When Cd3ZnSe4 (R3m) (at 2 GPa) is calculated with HSE06, the calculated Eg^dir is 1.636 eV. When L21 VRu₂Ga is calculated with r2SCAN, the electronic DOS in a window of about ±0.2 eV centered on the Fermi energy is 0.140 states/eV per atom. When HfTa2Ti3N6 (P-6m2) is calculated with PBEsol, the e-ph resistivity at 300 K (I ∥ ab) is 73.40 micro-ohm cm, the electron-phonon coupling constant λ is 0.461 and the electron mean free path (EMFP) at 300 K is 4.019 nm. We ran PBEsol+D3(BJ)+SOC on hexagonal InGa (P6̄m2, No. 187) and found that its electronic DOS in a window of about ±0.2 eV centered on the Fermi energy is 0.449 states/eV per atom and its ⟨vF⟩ is 13.51 10⁵ m/s. We ran LDA on tetragonal Ba₂HfS₄ (I4/mmm, No. 139) and found that its ΔHf is -2.22 eV/atom. When trigonal La₃In₂Ga (P3̄m1, No. 164) (-0.75% strain applied along the [112̄0] axis) is calculated with r2SCAN, the volume per atom is 29.5 Å3/atom. When monoclinic BaZrS₃ (barium zirconium sulfide) (C2/m, No. 12) is calculated with PBEsol, the ΔHf is -1.86 eV/atom. When orthorhombic K₂LiI₂Br (Immm, No. 71) is calculated with PBEsol, the ΔHf is -1.58 eV/atom. We ran r2SCAN on tetragonal ZrTi₂MoGe₂ (P4mm, No. 99) and found that its e-ph resistivity at 300 K (I ∥ ab) is 21.50 micro-ohm cm, its c-axis electron-phonon resistivity at 300 K is 62.01 micro-ohm cm, its electron-phonon coupling constant λ is 0.329 and its electron mean free path (EMFP) at 300 K is 5.260 nm. We ran MACE-MPA-0 (machine-learned potential) on rhombohedral Cs₄BeAs₂ (R3̄m, No. 166) and found that its softest optical mode frequency at q = 0 (negative if unstable) is 25.78 cm-1. We ran TM on rhombohedral ZnInF₆ (R3̄, No. 148) and found that its electronic DOS in a window of about ±0.2 eV centered on the Fermi energy is 0.915 states/eV per atom. When tetragonal FeCo is calculated with PBEsol+SOC, the electronic DOS in a window of about ±0.4 eV centered on the Fermi energy is 0.895 states/eV per atom, the maximum local spin moment is 2.752 μB and the maximum absolute m_orb over all atomic sites is 0.070 μB. Experiment gives Fe0.5Co0.5 (B2, Pm-3m) an ordered moment of 3 μB (for Fe, ordered alloy, approximate value, polarised neutron diffraction). When tetragonal CuAgCdSnSe₄ (I4̄, No. 82) is calculated with PET-OMat-S (machine-learned potential), the shear modulus (VRH average) is 15.92 GPa, the polycrystalline Young's modulus (Hill) is 43.04 GPa, the C11 is 61.52 GPa, the C12 is 43.57 GPa, the C13 is 41.70 GPa and the C33 is 59.87 GPa. When Rb2InGaS4 (P2/m) is calculated with r2SCAN, the volume per atom is 24.0 Å3/atom. We ran r2SCAN on Te4O4SeS3 (Cm) (remark: doubtful: it includes the strain energy of another functional's geometry) and found that its excess enthalpy over a mechanical mixture of P21/m TeOSe and P21/m TeOS is 1.182 meV per atom. We ran PBEsol on orthorhombic Ta₂NiSi₂ (Immm, No. 71) and found that its Debye temperature from elastic constants is 479.7 K.